First-principles data

C6H6 adsorbate on the Si/Ti-terminated Ti5Si3(0001) facet by detailed balance with unit sticking on optB88-vdW//rev-vdW-DF2 (remark: the same calculation in rev-vdW-DF2 missed its lab check on binding energies; the program warned about an electronic state) → log₁₀ of the desorption rate coefficient in s⁻¹ at 200 °C -2.3, log₁₀ of the desorption rate coefficient in s⁻¹ at 300 °C 1.0, log₁₀ of the desorption rate coefficient in s⁻¹ at 400 °C 3.3
transfer of one iodine atom from CH3CH2I* to the surface, leaving C2H5*, on Ir(111) initially covered with 1.9 EtCp groups/nm², 1.61 nm² cell by rev-vdW-DF2 (remark: this method missed its lab check on clean surfaces' barriers; the clean surface's cell may differ in width; further bonds break past the saddle) → transition-state energy relative to that on the clean surface, both referenced to the gas phase 0.38 eV
O vacancy decorated with 2 H atoms in the interfacial region of Al2O3 on GaN(0001), 1.1 Å into the amorphous Al2O3 from interface 1, the Ga face, (0001), of GaN against Al2O3 by HSE06 hybrid DFT (remark: one site in one model; one charge is only metastable; this method missed its lab check) → Fermi level position above the GaN VBM where the stable charge state changes between +2 and +1 3.27 eV
non-crystalline In–Ga–Zn oxide with [In]:[Ga]:[Zn] = 1:4:1, O atom (bonded to 1 In and 2 Ga; 3.32 Å from the defect) at interstitial H (charge +1; as a hydroxyl; nearest metals Ga at 2.4 Å, Zn at 2.5 Å, Ga at 3.1 Å, Ga at 3.2 Å and Ga at 3.3 Å) by LAK on r2SCAN geometries (remark: such values missed their lab check; a learned potential made the glass; includes a lasting rearrangement of the glass) → ¹⁷O QCC (C_Q) 4.49 MHz
the gas-phase abstraction Ni(tmeda)Cl2 + NH2 → Ni(CH3N(CH3)CH2CHN(CH3)CH3)Cl2 + NH3, tmeda: tetramethylethylenediamine by transition-state theory with Eckart tunneling on PW6B95-D3(BJ)//ωB97X-D3(BJ) (remark: not checked against measurements; spin-contaminated) → log10 k_HPL at 100 °C (k in cm³/molecule/s) -24.6, log10 k_HPL at 200 °C (k in cm³/molecule/s) -22.4, log10 k_HPL at 300 °C (k in cm³/molecule/s) -20.9, log10 k_HPL at 400 °C (k in cm³/molecule/s) -19.9
amorphous In-Ga oxide (In:Ga = 1:2), O atom (bonded to 3 In; 2.92 Å from the defect) at an O vacancy holding one H (charge +1; as H on metal; the missing O was bonded to 3 Ga; nearest metals Ga at 1.7 Å, Ga at 1.9 Å, Ga at 2.2 Å, In at 3.2 Å and Ga at 3.7 Å) by r2SCAN meta-GGA (remark: such values missed their lab check; a learned potential made the glass; includes a lasting rearrangement of the glass) → ¹⁷O QCC (C_Q) 5.55 MHz, η (EFG) 0.72
glassy Y2Si2O7, one H2O molecule, at one cell's bottleneck, in a ring of 3 Y, 3 Si and 6 O atoms, centred 1.67 Å from the nearest atom of the undisturbed glass, closest contact H to O 1.72 Å by r2SCAN on r2SCAN+rVV10 geometries (remark: not checked against measurements; a learned potential made the glass; for the intact gas, which may also react with the glass; a lower path may be missing) → energy barrier for permeation from the gas phase to the highest saddle point on the most favourable path through the glass 1.46 eV, overall diffusion barrier along the optimal minimum-energy path (MEP) through the glass, referenced to the lowest-energy site 2.94 eV
α-cristobalite SiO2(101) with 4.9 single silanols per nm², band of the rock of CH3 bonded to Si (the highest in wavenumber of 3 such; 3 modes per cell) at the reacting site before the step O-SiMe3* + MgCp2 → O-Mg(C5H5)* + Si(C5H5)Me3 (earlier: SiMe3(NMe2) binds at O-H and loses NMe2 as HNMe2), 1.6 nm² cell by DFT (PBEsol) (remark: such values missed their lab check in r2SCAN+rVV10) → intensity-weighted band center in the harmonic approximation 831 cm-1
IrSi (space group No. 62), interstitial Al by RPBE on r2SCAN geometries (remark: not checked against measurements) → heat of solution of Al from bulk aluminum 1.17 eV
fluorinated bixbyite In2O3(111) with 10.1 F/nm², etch step HCl(g) → Cl (on 1 In) + H (on 1 O) (HCl splitting its H-Cl bond, starting over In and O), 1.78 nm² cell by r2SCAN+rVV10 (remark: not checked against measurements; no saddle was found; the barrier from the intact adsorbed state is unknown; the surface has many forms, and lower ones may exist) → activation energy from the initial state 0.00 eV
C(CH3)CH2CH2CHCH ring adsorbed on Hf/N-terminated HfN(100) by rev-vdW-DF2 (remark: this method missed its lab check) → E_f (vs. CH4(g), H2(g)) 4.39 eV
In_Si defect near the interface between amorphous SiO2 and the amorphous InGaZnO4 beneath it, 0.3 Å into the amorphous SiO2 from interface 2, at a site bonded to 4 O by r2SCAN meta-GGA (remark: one site in one model; shallow levels aren't counted) → thermodynamically stable charge state with EF at the valence band maximum of amorphous InGaZnO4 0.00 e, stable charge state at the CBM of amorphous InGaZnO4 -1 e
hydroxylated (-111) face of monoclinic-phase HfO2 with singly coordinated OH at 2.3 nm⁻² and bridging OH at 2.3 nm⁻², band of the symmetric C-H stretch of CH2 bonded to two C (one mode per cell) at the reacting site after the step O-H* + Ru(EtCp)(dmpd) → O-Ru(EtCp)* + Hdmpd (dmpd = 2,4-dimethylpentadienyl), 1.3 nm² cell by DFT (PBEsol) (remark: such values missed their lab check in r2SCAN+rVV10; the product may have lower forms) → harmonic frequency ω 2927 cm-1
aqueous-phase attack of H2O on the oxide of SiGe (modeled by the Ge(OH)3-OSiH3 cluster) with rupture of the Ge–O bond, no further explicit waters, etchant at 1 mol/L, an alternative to the lowest path found, associative path by DLPNO-CCSD(T)/CBS//B3LYP-D4 plus ωB97M-V/SMD solvation (remark: this method missed its lab check) → Gibbs energy of activation at 25 °C taken as the largest increase from the reactants or any preceding minimum 122.0 kJ/mol
aqueous cleavage of the Ge-Ge bond of Ge(OGeH3)(GeH3)2-GeH3 (a cluster model of germanium under its native oxide) by OH⁻, 3 further explicit waters, etchant at 1 mol/L, direct path with no adduct by ωB97M-V/C-PCM//B3LYP-D4 (remark: this method missed its lab check; a structure keeps a stray imaginary mode) → G(intermediate) − G(separated reactants) at 25 °C (bond broken, new group on the center) 55.6 kJ/mol
wurtzite AlN (space group No. 186), Li–Zn complex (Li_Al–Zn_Al), charge 0, spin 3/2, about Cs symmetry, nucleus: Al with 4 N at 1.87 to 1.89 Å, 1.89 Å from the atom with the most spin, mean of 2 alike, the lower in isotropic coupling's size of 2 such by HSE06 hybrid DFT (remark: the isotropic part lacks core polarization) → ²⁷Al isotropic hyperfine coupling constant -8.85 MHz, b(²⁷Al) = (A∥ − A_iso)/2 0.36 MHz